compound & space group & theory & remark & polycrystalline longitudinal sound velocity [km s⁻¹] & v$_t$ (polycrystal) [km s⁻¹] & elastic Debye temperature θ$_D$ [K] \\
\hline
Al$_4$Co$_3$Pt & Im$\bar{3}$m & HISS & doubtful & 6.020 & 3.422 & 485.2 \\
LaPt3 & Pm-3m & PET-OMat-S (machine-learned potential) & - & 3.482 & 1.660 & 208.4 \\
GaFeMnMo & F$\bar{4}$3m & PET-OMat-S (machine-learned potential) & - & 6.256 & 3.218 & 461.4 \\
GaPd$_3$ & Pm$\bar{3}$m & PET-MAD-S 1.6 (machine-learned potential) & - & 4.532 & 2.132 & 292.0 \\